{"compound": "TlAlGeS3", "space_group": "P21/m", "system": "Ge vacancy, in the growth that favours it most", "method": "r²SCAN with HSE06 band edges", "energy of formation for net charge 0 with the electron chemical potential at the VBM [eV]": 0.78, "energy of formation for net charge -1 with the electron chemical potential at the VBM [eV]": 0.80, "energy of formation for net charge -2 with the electron chemical potential at the VBM [eV]": 0.85}
{"compound": "CdHgS2", "space_group": "Pna21, no. 33", "system": "Vac_S center, 4a site at x = 0.08, y = 0.62, z = 0.63, growth conditions giving the lowest defect formation energy", "method": "r²SCAN+rVV10 with HSE06 band edges", "remark": "further charges may be stable", "energy of formation for net charge +2 with the electron chemical potential at the VBM [eV]": -0.12, "energy of formation for net charge 0 with the electron chemical potential at the VBM [eV]": 1.25}